First-principles data

Formula & Symmetry & Method & Result \\
\hline
Sr$_{3}$LaZnRuO$_{8}$ & Amm2, #38 & r2SCAN meta-GGA & m$_{e}$* (DOS) 5.1 m_e; effective density of states for electrons at T = 300 K 2.9e+20 cm⁻³; energy separation to the next conduction band of the same spin 0.01 eV; effective mass of a hole (m*$_{h}$) 2.9 m_e; m*$_{DOS}$,h 4.7 m_e; effective density of states in the valence band at 300 K 2.6e+20 cm⁻³ \\
BaNiReO6 & C2 & r2SCAN+U & hole effective mass along b 3.6 m_e; m$_{h}$* at 10° from [10$\bar{1}$] 4.2 m_e; m$_{h}$* at 6° from [101] 8.4 m_e \\
NaGdRe₄O₁₆·4H₂O & P4̄n2 & r2SCAN meta-GGA & m$_{e}$* (DOS) 16 m_e; effective density of states for electrons at T = 300 K 1.6e+21 cm⁻³; energy separation to the next conduction band of the same spin 0.00 eV; exchange splitting between the conduction band minima of the two spin channels 0.01 eV; effective mass of a hole (m*$_{h}$) 22 m_e; m*$_{DOS}$,h 14 m_e \\
calcium copper gold phosphide CaCuAuP & P4/nmm, #129 & r2SCAN meta-GGA & ρλ along the worst axis 116 ×10⁻¹⁶ Ω m² \\
Y2NiRh & P21/m & r2SCAN meta-GGA & ε″ (interband, 3 eV) 13; ε″ (interband, 5 eV) 5.2 \\
barium calcium palladium germanide Ba$_{2}$CaPd$_{4}$Ge$_{3}$ & P$\bar{4}$m2, #115 & r2SCAN meta-GGA & formation enthalpy -0.7 eV per atom \\
Pd12Sn3Te & P4/mmm & r2SCAN meta-GGA & reflectivity at 450 nm 63 %; reflectivity at 550 nm 66 %; reflectivity at 633 nm 65 %; reflectivity at 650 nm 64 % \\
cesium rubidium plutonium oxide Cs$_{2}$RbPuO$_{5}$ & Immm, #71 & r2SCAN meta-GGA & CBM effective mass 5.70 m_e \\
CoTi(PO$_{4}$)$_{2}$ & P$\bar{1}$, #2 & r2SCAN+U shifted to the HSE06 gap & index of refraction at 35° to the a-axis for a wavelength of 589 nm 1.89; 589 nm refractive index along an indicatrix axis inclined at 12° to b 1.90; refractive index at 589 nm at 34° to the c axis 1.97 \\
SrCuZnGa$_{2}$ intermetallic & I$\bar{4}$m2, #119 & r2SCAN meta-GGA & ρλ along the worst axis 12.5 ×10⁻¹⁶ Ω m² \\
Ba$_{4}$Sr$_{3}$Ca$_{2}$ intermetallic & C2/m, #12 & r2SCAN meta-GGA & local magnetic moment on Ca 0.03 μ_B \\
Be(OH)2 & P212121 & r2SCAN meta-GGA & VB1–VB2 splitting 0.01 eV \\